{"compound": "cubic CaAl2", "space_group": "Fd-3m", "system": "fixed CaIr2 cell", "method": "PET-OMat-S (machine-learned potential)", "K_0 [GPa]": 100}
{"compound": "tetragonal Ca4SbBiO", "space_group": "I4mm", "method": "PBE", "K_0 [GPa]": 43}
{"compound": "orthorhombic In2Ga3AlSb6", "space_group": "Pmm2", "method": "PET-MAD-S 1.6 (machine-learned potential)", "K_0 [GPa]": 46}
{"compound": "tetragonal TiZrC2", "space_group": "P4/mmm", "method": "PBEsol", "K_0 [GPa]": 243}
{"compound": "L10 NiFe", "space_group": "P4/mmm", "method": "r2SCAN", "K_0 [GPa]": 193}
{"compound": "orthorhombic WCr2B3", "space_group": "Amm2", "method": "PET-OMat-S (machine-learned potential)", "K_0 [GPa]": 287}
{"compound": "Ru", "space_group": "Fm-3m", "method": "PBE", "K_0 [GPa]": 309, "lab value": "Ru (hcp, P63/mmc): bulk modulus = 320.8 GPa"}
{"compound": "orthorhombic Fe2Co2PtNi", "space_group": "Amm2", "method": "EAM (force field)", "K_0 [GPa]": 199}
{"compound": "rhombohedral BiRuO3", "space_group": "R3m", "method": "MACE-MPA-0 (machine-learned potential)", "K_0 [GPa]": 117}
{"compound": "trigonal IrCo2", "space_group": "P-3m1", "method": "PBEsol", "remark": "not the ground state", "K_0 [GPa]": 267}
{"compound": "CsCl-type RbF", "method": "PBE", "K_0 [GPa]": 29, "lab value": "RbF (NaCl structure, Fm-3m): bulk modulus = 26.2 GPa (298 K, adiabatic)"}
{"compound": "orthorhombic CdZnPbO4", "space_group": "Pmma", "method": "PBE", "K_0 [GPa]": 116}
{"compound": "hexagonal SiGe", "space_group": "P63/mmc", "method": "optB88-vdW", "K_0 [GPa]": 60}
{"compound": "trigonal CdHgSSe", "space_group": "P3m1", "method": "PET-OMAD-S (machine-learned potential)", "K_0 [GPa]": 54}
{"compound": "rhombohedral Cd3ZnSSe3", "space_group": "R3m", "method": "PET-OMat-S (machine-learned potential)", "K_0 [GPa]": 49}
{"compound": "tetragonal CaOsS3", "space_group": "I4/mcm", "method": "MACE-MPA-0 (machine-learned potential)", "K_0 [GPa]": 108}